hydroxylated α-Al2O3(0001), with 15.3 bridging OH per nm², band of the rock of CH2 bonded to C and Ru (mixed with the twist of CH2 bonded to C and Ru; rock of CH3 bonded to C; the highest in wavenumber of 3 such; one mode per cell) at the reacting site after the step Ru(dmbd)(CO)3 → Ru(dmbd)(CO)2* + CO (dmbd = 2,3-dimethylbutadiene), 1.4 nm² cell
functional: r2SCAN+rVV10
remark: not checked against measurements; the product may have lower forms
absolute IR intensity A per cell (E-field perpendicular to the surface): 0.0 km/mol

Si(100)-(2×1), with one H on each dimer atom, band of the C-C stretch of CH3 bonded to C (mixed with the rock of CH3 bonded to C; bend of CH bonded to two C and Ru; the lower in wavenumber of 2 such; one mode per cell) at the reacting site after the step Si-H* + Ru(EtCp)(dmpd) → Si-Ru(EtCp)* + Hdmpd (dmpd = 2,4-dimethylpentadienyl), 1.2 nm² cell
functional: DFT (PBEsol)
remark: not checked against measurements; the product may have lower forms
absolute IR intensity A per cell (E-field perpendicular to the surface): 0.2 km/mol

hydroxylated m-ZrO2(001) (7.5 μ-OH per nm²), band of the bend of OH bonded to two Zr (mixed with the antisymmetric Zr-O stretch of OH bonded to two Zr; the 3rd highest in wavenumber of 4 such; 4 modes per cell), cell area 1.1 nm²
functional: r2SCAN+rVV10
remark: not checked against measurements; less sure, as it couples to atoms that were held
absolute IR intensity A per cell (E-field perpendicular to the surface): 120 km/mol

(0001) face of beta-Si3N4 carrying 6.0 NH2 sites and 6.0 NH sites per nm², band of the rock of NH2 bonded to Si (mixed with the Si-N stretch of NH2 bonded to Si; motion of the slab's own bonds; the higher in wavenumber of 2 such; 5 modes per cell) at the reacting site before the step N-MoF5* + NH3 → N-MoF4(NH2)* + HF (earlier: MoF6 binds at N-H and loses F as HF; one surface proton had also moved), cell area 1.5 nm²
functional: DFT (PBEsol)
remark: not checked against measurements
absolute IR intensity A per cell (E-field perpendicular to the surface): 57 km/mol

bare GaAs(110) surface with no adsorbates, band of the antisymmetric N-C stretch of CH3 bonded to N (one mode per cell) at the reacting site after the step SiMe3(NMe2) → SiMe3* + NMe2*, cell area 1.4 nm²
functional: DFT (PBEsol)
remark: not checked against measurements; the product may have lower forms; rough, from few k-points
per-cell infrared absorption intensity summed over x and y in the surface plane: 190 km/mol

bare Cu(111), band of the skeletal bend at CH bonded to two C and Cu (2 modes per cell) at the reacting site after the step RuCp2 → Ru(C5H5)* + C5H5*, 0.9 nm² cell
functional: rev-vdW-DF2
remark: not checked against measurements; the product may have lower forms
absolute IR intensity A per cell (E-field perpendicular to the surface): 0.0 km/mol

low-cristobalite SiO2(101) (single-silanol coverage: 4.9 nm⁻²), band of the antisymmetric N-C stretch of CH2 bonded to C and N (mixed with the rock of CH3 bonded to C; one mode per cell) at the reacting site after the step O-H* + SiMe3(NEt2) → O-SiMe2(NEt2)* + CH4, cell area 1.6 nm²
functional: DFT (PBEsol)
remark: not checked against measurements; the product may have lower forms
absolute IR intensity A per cell (E-field perpendicular to the surface): 0.2 km/mol

fluorinated MgO(111), with 13.1 bridging F per nm², band of the antisymmetric Mg-F stretch of F bonded to three Mg (mixed with the Mg-F stretch of F bonded to three Mg; motion of the slab's own bonds; 15 modes per cell), cell area 0.9 nm²
functional: DFT (PBEsol)
remark: not checked against measurements
absolute IR intensity A per cell (E-field perpendicular to the surface): 0.0 km/mol